Q: What does BLYP give for wurtzite zinc telluride(11-20) surface (P63mc, no. 186) (film thickness 6.4 Å)?
A: The EA is 2.7 eV.
As measured, ZnTe (F-43m) has an electron affinity of 3.5 eV (300 K).

Task: estimate the DFT-PBEsol result for ordered Sc0.5Al0.5N(11-20) surface (P3m1, no. 156) (film thickness 5.0 Å).
Answer: EA 2.6 eV

Task: estimate the PW91 result for the (11-20) surface of ferroelectric LiTaO3 (R3c) (5.1 Å film).
Answer: EA 2.6 eV

Task: estimate the HSE06@PBE result for ZrPtGe(110) surface (F-43m, no. 216) (film thickness 10.8 Å).
Answer: EA 3.7 eV

Q: What does DFT-PBE give for the (11-20) surface of GaBP2 (P3m1) (5.3 Å film)?
A: The EA is 5.2 eV.

Task: estimate the DFT-r2SCAN result for zinc blende tin carbide(110) surface (8.9 Å slab, dangling bonds saturated with H).
Answer: EA 2.6 eV

Task: estimate the DFT-PBEsol result for lithium iodide(110) surface (Fm-3m, no. 225) (film thickness 4.3 Å).
Answer: EA 2.1 eV
Experiment gives LiI (Fm-3m) an electron affinity of 1.4 eV.

Task: estimate the DFT-PBE result for NaCuCl2(11-20) surface (P3m1, no. 156) (film thickness 4.1 Å).
Answer: EA 2.4 eV

Task: estimate the DFT-r2SCAN result for orthorhombic perovskite calcium titanate(001) surface (film thickness 10.7 Å).
Answer: EA 3.2 eV

Task: estimate the HSE06@PBE result for ordered Na0.5K0.5Cl(11-20) surface (R-3m, no. 166) (film thickness 6.4 Å).
Answer: EA 1.5 eV

Task: estimate the DFT-r2SCAN result for ordered Ge0.5Si0.5O2(001) surface (P21/c, no. 14) (film thickness 7.1 Å).
Answer: EA 3.9 eV

Task: estimate the DFT-PBE result for theta-alumina(110) surface (film thickness 8.6 Å).
Answer: EA 3.3 eV
In the lab, Al2O3 (phase not stated) shows an electron affinity of 1.92 eV.